DFT results

a search for hops corrected in HSE06 (with a learned potential, which alone relaxed some or all structures) gives cubic barium metastannate (ion: H, by: interstitial, directions: 1) a lowest barrier to long-range interstitial H migration with the HSE06 hybrid functional of 0.42 eV.

r²SCAN gives ThRhAsO (P4/nmm) a volumetric mass density of 10.47 g cm⁻³, an energy relative to competing phases of 37 meV/atom, a cohesive energy of 6.45 eV atom⁻¹ and a density of states at the Fermi level of 0.44 per eV per atom.

r²SCAN predicts that Sm₃Al₃V₂O₁₂ (Ia-3d) (remark: 4f moments left out; the magnetic order is undecided) has a magnetic moment per atom of 0.20 μB per atom.

RPBE gives the (0001) surface of CuGeAsTe (R3m) (remark: relaxed again to a volume 9% larger than its try's) a RPBE-calculated hydrogen adsorption energy ΔE_H* of 0.18 eV, a CO adsorption energy (RPBE) of -0.67 eV and a relative adsorption energy Ead(H) − Ead(CO) at the RPBE level of 0.85 eV.